DFT results

1. amorphous SiO2 with a surface OH density of 4.1 nm⁻², reaction O-H* + O-GeMe3* → (O)2GeMe2* + CH4 (later ligand exchange; following O-H* + GeMe4 → O-GeMe3* + CH4; the grafted Ge is bonded to one O of the surface), 1.45 nm² cell: r2SCAN+rVV10 (remark: one patch of a glass that a learned potential made) zero-point vibrational energy correction to the activation barrier -0.05 eV, zero-point contribution to the reaction energy, products at infinite separation -0.05 eV